r2SCAN+U run on NiSnTeO6 [P-31c] finished: electron effective mass in the ab plane = 0.28 m_e, effective mass of electrons along the crystallographic c axis = 0.26 m_e
r2SCAN+rVV10 run on ZnAl4S7 [Pmn2_1] finished: effective mass of electrons along the crystallographic c axis = 0.41 m_e, electron effective mass along the a axis = 0.68 m_e, electron m* (∥ b) = 0.71 m_e
r2SCAN+rVV10 run on TiGeSe3 [Pnma] finished: electron m* (∥ b) = 0.29 m_e, electron effective mass along the a axis = 2.4 m_e, effective mass of electrons along the crystallographic c axis = 6.9 m_e
r2SCAN meta-GGA run on RbKCdPb [Ama2] finished: electron effective mass along the a axis = 0.30 m_e, effective mass of electrons along the crystallographic c axis = 0.64 m_e, electron m* (∥ b) = 1.7 m_e
r2SCAN+rVV10 run on C6H3N3O9 [P2_1] finished: conduction-band effective mass 17° off the bc-plane normal = 6.3 m_e, electron m* (∥ b) = 7.9 m_e, conduction-band effective mass at 17° from the c axis = 21 m_e
r2SCAN meta-GGA run on CeTh3S8 [I4/mmm] finished: electron effective mass in the ab plane = 10 m_e
r2SCAN meta-GGA run on Ca2BN2F [Pnma] finished: effective mass of electrons along the crystallographic c axis = 0.65 m_e, electron effective mass along the a axis = 0.85 m_e, electron m* (∥ b) = 0.90 m_e
r2SCAN meta-GGA run on BiNiIO6 [P-31c] finished: electron effective mass in the ab plane = 0.99 m_e, effective mass of electrons along the crystallographic c axis = 0.79 m_e
r2SCAN+rVV10 run on YInI4 [C2/m] finished: electron m* (∥ b) = 0.35 m_e, electron effective mass along the a axis = 1.5 m_e
r2SCAN+rVV10 run on Rb4CdSb2 [R-3m] finished: electron effective mass in the ab plane = 0.28 m_e, effective mass of electrons along the crystallographic c axis = 0.23 m_e
r2SCAN+U+rVV10 run on RbInCrBr6 [P312] finished: electron effective mass in the ab plane = 12 m_e
r2SCAN+U run on Y2MgCoO6 [R-3] finished: electron effective mass in the ab plane = 7.4 m_e
r2SCAN meta-GGA run on CaMgB12 [P4/mmm] finished: electron effective mass in the ab plane = 0.29 m_e, effective mass of electrons along the crystallographic c axis = 0.34 m_e
r2SCAN meta-GGA run on Na3Al(HPO4)(PO4)(OH) [C2/m] finished: electron effective mass along a direction 28° from [10−1] = 0.50 m_e, electron mass transverse to that direction = 0.55 m_e
r2SCAN+rVV10 run on Hg2IrBr8 [C2/m] finished: conduction-band effective mass 14° off the bc-plane normal = 3.9 m_e, electron m* (∥ b) = 12 m_e, conduction-band effective mass at 14° from the c axis = 41 m_e
r2SCAN meta-GGA run on KEu(SeO4)2 [P-1] finished: electron effective mass along a direction 13° from [10−1] = 18 m_e, electron effective mass along a direction 21° from [101] = 21 m_e
r2SCAN meta-GGA run on ScAsS [Pnma] finished: effective mass of electrons along the crystallographic c axis = 0.25 m_e, electron m* (∥ b) = 0.43 m_e, electron effective mass along the a axis = 0.44 m_e
r2SCAN meta-GGA run on KCuFeS2 [I-4m2] finished: electron effective mass in the ab plane = 1.1 m_e, effective mass of electrons along the crystallographic c axis = 1.0 m_e
r2SCAN+rVV10 run on LaAmCl4 [C2/c] finished: conduction-band effective mass at 4° from the c axis = 0.48 m_e, conduction-band effective mass 4° off the bc-plane normal = 4.1 m_e, electron m* (∥ b) = 10 m_e
r2SCAN meta-GGA run on Sr2PaNpO8 [P2/m] finished: electron effective mass along the a axis = 2.2 m_e
r2SCAN meta-GGA run on Rb2NpO2F4 [C2/m] finished: electron m* (∥ b) = 9.7 m_e
r2SCAN+U run on Ba2Ni3O8 [C2/m] finished: electron m* (∥ b) = 1.6 m_e, conduction-band effective mass at 6° from the c axis = 8.6 m_e, conduction-band effective mass 6° off the bc-plane normal = 12 m_e
r2SCAN meta-GGA run on AlNb(PO4)2(SO4) [Cc] finished: effective mass of electrons along the crystallographic c axis = 2.4 m_e, electron m* (∥ b) = 3.0 m_e
r2SCAN meta-GGA run on Ba2B6O9(OH)4 [P2_1] finished: electron effective mass along a direction 17° from [10−1] = 0.60 m_e, electron effective mass along a direction 4° from [101] = 0.63 m_e, electron m* (∥ b) = 0.64 m_e
r2SCAN meta-GGA run on Sr2Ti6O11N2 [Cm] finished: electron m* (∥ b) = 1.2 m_e, electron effective mass along the a axis = 2.4 m_e, effective mass of electrons along the ab-plane normal = 14 m_e
r2SCAN meta-GGA run on KCo2Se2 [I4/mmm] finished: electron effective mass in the ab plane = 5.3 m_e, effective mass of electrons along the crystallographic c axis = 30 m_e
r2SCAN+rVV10 run on CsGdBeS3 [Cmcm] finished: electron effective mass along the a axis = 0.47 m_e, electron m* (∥ b) = 1.4 m_e, effective mass of electrons along the crystallographic c axis = 1.5 m_e
r2SCAN meta-GGA run on TlCuPS3 [P21/c] finished: conduction-band effective mass 20° off the bc-plane normal = 0.47 m_e, conduction-band effective mass at 20° from the c axis = 0.82 m_e, electron m* (∥ b) = 0.85 m_e
r2SCAN meta-GGA run on NaAgBe2Cl6 [C2/c] finished: conduction-band effective mass 13° off the bc-plane normal = 0.46 m_e, electron m* (∥ b) = 0.52 m_e, conduction-band effective mass at 13° from the c axis = 0.82 m_e
r2SCAN+rVV10 run on C7H5MnNO5 [P2_1/c] finished: conduction-band effective mass 2° off the bc-plane normal = 6.2 m_e, conduction-band effective mass at 2° from the c axis = 9.8 m_e
r2SCAN meta-GGA run on Sr3Ta2O8 [R-3m] finished: electron effective mass in the ab plane = 0.41 m_e, effective mass of electrons along the crystallographic c axis = 0.54 m_e
r2SCAN+rVV10 run on magnesium gallium selenide (MgGa2Se4) [R-3m] finished: electron effective mass in the ab plane = 0.13 m_e, effective mass of electrons along the crystallographic c axis = 0.21 m_e